| compound | symmetry | expt. | theory | E<sub>form</sub> [eV/atom] |
|---|---|---|---|---|
| Ti2Ta2O9 | C2/m | - | r2SCAN | -3.2 |
| rhombohedral LiB | No. 166 | - | r2SCAN | -0.2 |
| rhombohedral Sc<sub>6</sub>TeO<sub>12</sub> | No. 148 | - | r2SCAN | -3.0 |
| orthorhombic Pd<sub>3</sub>AgH<sub>4</sub> | No. 55 | - | r2SCAN | -0.1 |
| monoclinic NaSrCaGeN<sub>3</sub> | No. 15 | - | r2SCAN | -0.6 |
| CdMn7O12 | Im-3 | - | r²SCAN+U | -1.9 |
| tetragonal CdZn<sub>2</sub>BeTe<sub>4</sub> | No. 115 | - | r²SCAN+rVV10 | -0.5 |
| tetragonal TlLaMo<sub>2</sub>O<sub>8</sub> | No. 82 | - | r2SCAN | -2.4 |
| tetragonal LaNiC | No. 131 | - | r2SCAN | -0.3 |
| omega-Zr | No. 191 | - | r²SCAN+D4 | 0.0 |
| tetragonal MgAl<sub>3</sub> | No. 123 | - | r2SCAN | 0.0 |
| Bi7TaO16 | P-1 | - | r2SCAN | -1.4 |
| cubic Mg<sub>4</sub>P<sub>6</sub>N<sub>12</sub>Te | No. 217 | - | r2SCAN | -1.0 |
| triclinic TbB<sub>3</sub>O<sub>6</sub> | No. 1 | - | r2SCAN | -2.9 |
| KGeO(PO4) | Pna21 | - | r2SCAN | -2.2 |
| tetragonal Bi<sub>2</sub>Sb | No. 139 | - | r²SCAN+rVV10 | 0.0 |
| orthorhombic CaIrGa<sub>4</sub> | No. 51 | - | r2SCAN | -0.6 |
| monoclinic TiB<sub>2</sub>O<sub>5</sub> | No. 14 | - | r2SCAN | -2.8 |
| monoclinic Zr<sub>6</sub>N<sub>5</sub> | No. 12 | - | r2SCAN | -1.8 |
| CsAsP2O7 | C2 | - | r2SCAN | -2.1 |
| U2Mn2C3 | C2/m | - | r2SCAN | -0.2 |
| TiS2 | R-3m | TiS2 (hexagonal, P-3m1): formation enthalpy = -407.1 kJ/mol (298 K) | r²SCAN+D4 | -1.5 |
| monoclinic Ba<sub>2</sub>C<sub>3</sub> | No. 12 | - | r2SCAN | -0.1 |
| SnTa2O6 | P4 | - | r2SCAN | -2.7 |